Simulation summary

- ThSi2-type YSi2 [I41/amd, No. 141]: TM mean density of states in a window of roughly ±0.2 eV centred on E_F 0.423 states/eV per atom